Calculations on an As interstitial (As_i) in wurtzite CdS with r2SCAN+rVV10 (remark: this charge state isn't settled) yield a distance from the As atom to its nearest neighbour, S (charge +3) of 2.34 Å, a distance from the As atom to its nearest neighbour, S (charge +1) of 2.30 Å, a distance from the As atom to its nearest neighbour, S (charge 0) of 2.26 Å and a distance from the As atom to its nearest neighbour, S (charge -1) of 2.29 Å.

Calculations on an As interstitial (As_i) in CdI2-type HfS2 with DD-RSH-CAM (remark: the guest may have taken a host atom's site) yield a distance from the As atom to its nearest neighbour, S (charge +3) of 2.28 Å.

With r2SCAN+rVV10, we obtain for interstitial As in 3R-MoS2 (space group R3m) a distance from the As atom to its nearest neighbour, S (charge -1) of 2.00 Å.